DFT results

Ca3Ag3Al8 (Immm); r2SCAN; 3d-projected local density of states at the Fermi level per eV per calcium atom: 0.30; 4d-projected local density of states at the Fermi level per eV per silver atom: 0.039; 3p-projected local density of states at the Fermi level per eV per aluminum atom: 0.25
monoclinic Rb(NH₃)₂I (C2/c); r2SCAN+rVV10; average Bader charge of Rb: 0.84 e; average Bader charge of N: -1.17 e; average Bader charge of H: 0.38 e; average Bader charge of I: -0.77 e